DFT results

Q: What does HSE06 on r²SCAN geometries give for a Zn atom (bonded to 4 O; 3.79 Å from the defect) at interstitial H (charge -1; as a hydroxyl; nearest metals Ga at 2.6 Å, Zn at 2.6 Å, Ga at 2.7 Å, Zn at 2.7 Å and In at 3.0 Å) in amorphous InGaZnO4 (cooled at 270 K/ps) (remark: such values missed their lab check; a learned potential made the glass; it may ionize in a larger cell; metals trap two of the electrons, and in HSE06 such forms are almost never as stable as charge +1; includes a lasting rearrangement of the glass)?
A: The quadrupole coupling C_Q of ⁶⁷Zn is 29.9 MHz.